compound  case  functional  remark  length of the reacting H–N bond in the second reactant [angstrom]  Mayer's bond order for the reacting hydrogen-nitrogen bond in the second-listed reactant
gas-phase reaction Ru(acac)2(CO) + cyclo[NHSiH2NHSiH2] → RuH(cyclo[NSiH2NHSiH2])(acac)2(CO)  second reactant: a molecular model of a silazane ring of two Si; surface modeled: silicon nitride; acac: acetylacetonate  ωB97X-D3(BJ)  a structure keeps a stray imaginary mode  1.00  0.96